Task: estimate the r²SCAN result for a neutral As vacancy (site 3 of 5) in InGa4As5 [Cm] (30-atom cell) (remark: doubtful).
Answer: total spin magnetic moment of the cell 0.334 Bohr magnetons and largest atomic spin magnetic moment 0.044 Bohr magnetons

Task: estimate the HSE06 result for Sb substituting for Se in Mg3HgSe4 [P-43m] (1 in 16).
Answer: total spin magnetic moment of the cell 1 Bohr magnetons and largest atomic spin magnetic moment 0.304 Bohr magnetons

Task: estimate the LDA result for the neutral point defect V_{F} in MnHgF6 [R-3] (32 atoms/cell).
Answer: total spin magnetic moment of the cell 13 Bohr magnetons and largest atomic spin magnetic moment 3.759 Bohr magnetons

Task: estimate the TASK result for the point defect In_{Ge} in HfGeO4 [I4_1/amd] (sublattice concentration 1/8).
Answer: total spin magnetic moment of the cell 0.996 Bohr magnetons and largest atomic spin magnetic moment 0.126 Bohr magnetons

Task: estimate the LDA result for the point defect P_{S} (1-fold site) in BiSbOS2 [P4/nmm] (25% P substitution) (remark: doubtful).
Answer: total spin magnetic moment of the cell 0.002 Bohr magnetons and largest atomic spin magnetic moment 0.001 Bohr magnetons

Task: estimate the r²SCAN result for the neutral point defect V_{Br} in MoOBr4 [I4] (30 atoms/cell).
Answer: total spin magnetic moment of the cell 1 Bohr magnetons and largest atomic spin magnetic moment 0.252 Bohr magnetons

Task: estimate the r2SCAN+D3(BJ) result for the point defect P_{Te} in HgAg2GeS3Te [Cm] (sublattice concentration 1/4) (remark: doubtful: the moment doesn't fit the electron count, so bands are partly filled on this k-mesh).
Answer: total spin magnetic moment of the cell 0.886 Bohr magnetons and largest atomic spin magnetic moment 0.186 Bohr magnetons

Q: What does rVV10 give for the neutral point defect Sn_{S} (site 1 of 8) in SnTi2ZrS8 [P3m1] (36 atoms/cell) (remark: doubtful: the moment doesn't fit the electron count, so bands are partly filled on this k-mesh)?
A: The total spin magnetic moment of the cell is 3.886 Bohr magnetons and the largest atomic spin magnetic moment is 0.535 Bohr magnetons.